Calculated properties

crystal; space group; system; functional; remark; electron affinity [eV]; lab value
KNaSe; Pnma, orthorhombic; (001) surface plane, 8.8 Å thick film; WC; -; 1.5; -
ordered CdSe0.5Te0.5; P3m1, trigonal; (11-20) surface plane, 8.9 Å thick film; PBE0@PBE; -; 3.6; -
Mg6SeTe5; P-3m1, trigonal; (10-10) surface plane, 3.6 Å thick film; revPBE; -; 3.6; -
GeBi2Te4; R3m, rhombohedral; ultrathin sheet, 1 monolayer; rev-vdW-DF2; doubtful; 5.0; -
ordered AlAs0.5P0.5; Pmc2_1, orthorhombic; (010) surface plane, 6.8 Å thick film; DFT-PBEsol; -; 4.0; -
KSbS2; C2/c, monoclinic; (001) surface plane, 14.8 Å thick film; PBE+D3(BJ); -; 3.4; -
MgZn2Se3; Imm2, orthorhombic; (010) surface plane, 18.3 Å thick film; TPSS; -; 4.0; -
rock-salt NaF; Fm-3m; (001) surface, 11.4 Å film; RPBE; -; 0.6; -
2H-silicon carbide; -; (10-10) surface plane, H-capped slab of thickness 8.0 Å; RPBE; -; 1.9; -
GeBiSbTe4; R3m, rhombohedral; ultrathin sheet, 2-layer slab; DFT (LDA); doubtful; 4.4; -
β-gallium(II) selenide; -; ultrathin sheet, 1 monolayer; HSE06@PBE; -; 3.4; GaSe (phase not stated): electron affinity = 3.35 eV
boron nitride (BN); P-6m2, hexagonal; ultrathin sheet, 4-layer slab; rVV10; doubtful; 1.6; BN (cubic, F-43m): electron affinity = -0.3 eV
MgCd3HgTe5; Imm2, orthorhombic; (100) surface plane, 4.7 Å thick film; DFT (LDA); -; 3.7; -
BeCd4Se2Te3; Cm; (010) surface, 8.7 Å film; PBEsol+D3; -; 3.9; -
wurtzite cadmium telluride; -; (10-10) surface plane, 11.9 Å thick film; DFT-PBEsol; -; 4.0; CdTe (F-43m): electron affinity = 4.5 eV (300 K)
NaCl-type barium monoxide; -; (110) surface plane, 11.9 Å thick film; DFT-PBE; -; 1.1; BaO (Fm-3m): electron affinity = 1 eV (single crystal, approximate value, optical)